Simulation summary

We ran r2SCAN on HSE06 geometries on a Zr–Ta defect pair (Zr_{Hf}–Ta_{Hf}) in ferroelectric orthorhombic HfO2 (charge -1, spin 1, about C1 symmetry, nucleus: O with 2 Hf at 2.03 to 2.10 Å and 1 Zr at 2.16 Å, 3.56 Å from the atom with the most spin) (remark: the electron may be partly the host's own) and found that its quadrupole coupling eQVzz/h of ¹⁷O is 1.50 MHz and its net spin on the atom (in its Voronoi cell) is 0.030 electrons. We ran r2SCAN on HSE06 geometries on a H–Zr defect pair (H_{i}–Zr_{Al}) in α-Al2O3 (charge -1, spin 1/2, about C1 symmetry, nucleus: O with 3 Al at 1.81 to 1.90 Å and 1 Zr at 2.11 Å, 2.11 Å from the atom with the most spin) and found that its quadrupole coupling eQVzz/h of ¹⁷O is 2.50 MHz and its net spin on the atom (in its Voronoi cell) is 0.059 electrons. When a vacancy–Sr defect pair (V_{O}–Sr_{Zr}) in monoclinic ZrO2 (space group P21/c) (charge -1, spin 1/2, on the O site with 3 Zr at a mean 2.09 Å, about C1 symmetry, nucleus: O with 3 Zr at 2.07 to 2.15 Å, 2.15 Å from the atom with the most spin) is calculated with PBEsol on HSE06 geometries (remark: the sign means little, as η is near 1), the quadrupole coupling eQVzz/h of ¹⁷O is 0.82 MHz. We ran r2SCAN on HSE06 geometries on Al on Si's site next to Zr on Si's site in alpha-quartz SiO2 (space group P3221) (charge 0, spin 1/2, about C1 symmetry, nucleus: O with 2 Si at 1.61 to 1.62 Å, 4.75 Å from the atom with the most spin) (remark: HSE06, which gave the structure, may spread the hole too far) and found that its quadrupole coupling eQVzz/h of ¹⁷O is -4.71 MHz and its net spin on the atom (in its Voronoi cell) is 0.033 electrons. We ran r2SCAN on HSE06 geometries on a S-for-O substitution in MgO (charge +1, spin 1/2, about D2h symmetry, nucleus: O with 6 Mg at 2.10 to 2.14 Å, 3.0 Å from the atom with the most spin, mean of 8 alike) and found that its quadrupole coupling eQVzz/h of ¹⁷O is -0.55 MHz and its net spin on the atom (in its Voronoi cell) is 0.025 electrons. We ran r2SCAN on HSE06 geometries on Al on Ti's site next to Mg on Ti's site in rutile TiO2 (space group P42/mnm) (charge 0, spin 1/2, about C1 symmetry, nucleus: O with 1 O at 1.33 Å, 1 Al at 2.04 Å and 1 Ti at 2.23 Å, with the most spin) (remark: a lower, rearranged state exists) and found that its quadrupole coupling eQVzz/h of ¹⁷O is -14.5 MHz and its net spin on the atom (in its Voronoi cell) is 0.445 electrons. When Bi on Hf's site in HfSiO4 (space group I41/amd) (charge 0, spin 1/2, about D2d symmetry, nucleus: O with 1 Si at 1.62 Å and 2 Hf at 2.09 to 2.29 Å, 4.57 Å from the atom with the most spin, mean of 4 alike) is calculated with PBEsol on HSE06 geometries (remark: the sign means little, as η is near 1), the quadrupole coupling eQVzz/h of ¹⁷O is -2.55 MHz.